{"compound": "cubic TaN", "space_group": "Fm-3m, no. 225", "system": "sheared along [11-2] on (111), cell otherwise free to relax", "method": "r2SCAN", "remark": "in r2SCAN the structure is unstable, or nearly so, even before it's strained", "Ta-N bond length (most elongated bond of this type) under a shear strain of 0% [Å]": 2.198, "Ta-N bond length (most elongated bond of this type) under a shear strain of 1.4% [Å]": 2.201, "Ta-N bond length (most elongated bond of this type) under a shear strain of 3.5% [Å]": 2.206, "Ta-N bond length (most elongated bond of this type) under a shear strain of 7% [Å]": 2.217, "Ta-N bond length (most elongated bond of this type) under a shear strain of 8.8% [Å]": 2.225, "Ta-N bond length (most elongated bond of this type) under a shear strain of 9.6% [Å]": 2.228}